Computed values

Compound  System  Method  Remark  C_Q(³⁵Cl) [MHz]
4H-CSi  F–Cl complex (F_i–Cl_C), 4H polytype, charge -1, spin 1/2, on the hexagonal site of C, about C1 symmetry, nucleus: Cl with 3 Si at 2.03 to 2.53 Å and 1 F at 2.20 Å, part of the defect, 2.53 Å from the atom with the most spin  DD-PBE0 on HSE06 geometries  the sign means little, as η is near 1  14.7